First-principles data

In2AlAsSb2 [P3m1], (11-20) surface, 9.0 Å film by r²SCAN → electron affinity 3.85 eV
orthorhombic ordered SnS₀.₅Se₀.₅ (100) surface [Pmn2₁, orthorhombic], 4.1 Å thick film by HSE → electron affinity 3.89 eV